We ran r2SCAN+rVV10 on Zr4BN3 (space group R-3m) and found that its net moment is 0.00 μB/atom.

When Ti5Hg2C3 (space group R-3m) is calculated with GGA-PBEsol, the net moment is 0.00 μB/atom.

We ran r2SCAN+rVV10 on Ti3Sn7O20 (space group Cmmm) and found that its net moment is 0.00 μB/atom.

When praseodymium zirconate (space group Fd-3m) is calculated with HSE06 hybrid DFT (remark: 4f moments left out), the net moment is 0.00 μB/atom.

We ran r2SCAN meta-GGA on Zr6PtGa (space group Pm-3) (remark: the magnetic order is undecided) and found that its net moment is 0.06 μB/atom.

When CuGa3As2Se2 (space group P-4m2) is calculated with r2SCANh, the net moment is 0.00 μB/atom.

When PZT 60/40 (space group Cm) is calculated with r2SCAN meta-GGA, the net moment is 0.00 μB/atom.

When LiDy2Ir2 (space group Immm) is calculated with r2SCAN meta-GGA (remark: 4f moments left out), the net moment is 0.00 μB/atom.

We ran HSE06 hybrid DFT on Zr8Ge7WO32 (space group I-4) (remark: the magnetic order is undecided) and found that its net moment is 0.04 μB/atom.

When CdZn3Te4 (space group I-42m) is calculated with HSE06+D3, the net moment is 0.00 μB/atom.

When Zr2TiN (space group Immm) is calculated with r2SCAN meta-GGA, the net moment is 0.00 μB/atom.

When Li2Mg3Si2 (space group R3m) is calculated with r2SCAN meta-GGA, the net moment is 0.00 μB/atom.

When CrSCl (space group Pmmn) is calculated with r2SCAN+rVV10 (remark: the magnetic order is undecided), the net moment is 1.00 μB/atom.

When Sr2CuSi (space group R3m) is calculated with r2SCAN meta-GGA, the net moment is 0.00 μB/atom.

We ran r2SCAN meta-GGA on Sc2In2N (space group R-3m) and found that its net moment is 0.00 μB/atom.

We ran r2SCAN meta-GGA on LiMoO2 (space group P-1) and found that its net moment is 0.00 μB/atom.